Simulation summary

Within hybrid DFT (HSE06), CO on N's site in free-standing monolayer h-BN (remark: depends on the cell's size; not checked against measurements) is found to have a formation energy when neutral (from graphite, O2 gas and N2 gas) of 3.15 eV.

Within DFT (r2SCAN), an isolated 0.61 nm thick (110) slab of nickel monoaluminide (NiAl) (Pm-3m, cubic) (3 atomic layers thick, top surface covered by an ordered hydrogen overlayer at 8.6 atoms nm⁻²) is found to have a relaxed interlayer distance between layers 1 and 2 from the top of 2.006 Å and a relaxed interlayer distance between layers 2 and 3 from the top of 2.025 Å.

the elementary step TaF5(ads) + Si(ads) → TaF4(ads) + SiF(ads) on the Si-terminated (10-12) surface of TaSi2 was studied in optB88-vdW//rev-vdW-DF2 (remark: the same calculation in rev-vdW-DF2 missed its lab check), where its reaction barrier referenced to the separately adsorbed reactants equals 0.72 eV.

Within rev-vdW-DF2, the surface reaction TiI4* + AlCl3* → AlCl3I* + TiI3* on the Al-terminated γ-TiAl(110) surface (remark: this method puts whole depositions too far uphill; an adsorbed state has a lower form, perhaps behind a barrier) is found to have a reaction energy relative to isolated adsorbed species, without coadsorbate interactions of -0.82 eV.